Calculated properties

Formula, System, Theory, Remark, Initial-state O 1s binding-energy shift (relative to its element's mean in the defect-free film) [eV], Initial-state O 1s binding-energy shift (relative to the same atom without the defect) [eV]
InGaZnO4 (amorphous), "O atom (bonded to 1 In, 1 Ga and 1 Zn; 2.58 Å from the defect) at an O vacancy (charge +2; the missing O was bonded to 1 Ga and 2 Zn; nearest metals Zn at 1.9 Å, Ga at 2.1 Å, Zn at 2.6 Å, Zn at 2.8 Å and Zn at 3.3 Å)", r2SCAN, "not checked against measurements; a learned potential made the glass; without the cell's charged background, about 0.2 eV higher per unit of positive charge; with the core hole its sign may differ", 0.03, 0.27